We ran r2SCAN on LaYNi4Ga2 intermetallic (space group P-6m2) and found that its nearest neighbours (Ni–Ga) is 2.43 Å, its nearest neighbours (Y–Ni) is 2.71 Å and its nearest neighbours (La–Ni) is 2.88 Å. When NbCrMn intermetallic (space group Imma) is calculated with r2SCAN, the quadrupole coupling size (Cr) is 5.21 MHz, the highest NQR line (Cr) is 2.74 MHz, the field gradient Vzz (Mn) is -1.71 ×10²¹ V/m², the field gradient's asymmetry (Mn) is 0.77, the quadrupole coupling size (Mn) is 13.6 MHz and the highest NQR line (Mn) is 3.75 MHz. When Hf3Rh2PdAl3 intermetallic (space group P-62m) is calculated with r2SCAN, the nearest neighbours (Pd–Al) is 2.54 Å, the nearest neighbours (Rh–Al) is 2.70 Å and the nearest neighbours (Hf–Rh) is 2.77 Å. We ran r2SCAN+rVV10 on C14H15F6IrO (space group P-1) and found that its electrons per atom (filled shells, Ir 5d) is 7.4, its band centre from the valence band top (filled shells, Ir 5d) is -2.78 eV, its electrons per atom (filled shells, H 1s) is 0.7, its band centre from the valence band top (filled shells, H 1s) is -5.33 eV, its electrons per atom (filled shells, C 2p) is 2.7 and its band centre from the valence band top (filled shells, C 2p) is -5.55 eV.